Computed values

| formula | space group | system | theory | remark | result |
|---|---|---|---|---|---|
| Hf3ZrCN3 | I4mm | neutral C vacancy, 32-atom cell, from the pure elements | MACE-MPA-0 (machine-learned potential) | - | formation energy 2.23 eV |
| Zr2TaNbN4 | Pmm2 | - | LAK | - | density of states within about 0.4 eV of the Fermi level 0.329 states/eV per atom |
| Cd$_3$ZnSeTe$_3$ | R3m | Cu-for-Cd substitution (site 3 of 3), 1 in 12 | DFT (PBE) | - | substitution energy 1.07 eV |
| SrPbZrTiO$_6$ | I$\bar{4}$ | - | MACE-MPA-0 (machine-learned potential) | - | volume 13.5 Å³/atom |
| TaNbAs$_2$ | Imm2 | (0 1 0)-oriented surface, 5.2 Å film | PET-MAD-S 1.6 (machine-learned potential) | - | surface energy 2.49 J/m2 |
| Sr$_2$ZrSnO$_6$ | I4/m | - | DFT (PBE) | - | calculated smallest direct gap 3.842 eV |
| ordered In0.25Ga0.25Al0.5Sb | I-42m, #121 | - | SevenNet-0 (machine-learned potential) | - | bulk modulus 43 GPa |
| Cs$_2$Au$_2$Br$_3$Cl$_3$ | Fmm2 | - | DFT (LDA) | doubtful: it includes the strain energy of another functional's geometry | formation energy -1.13 eV/atom |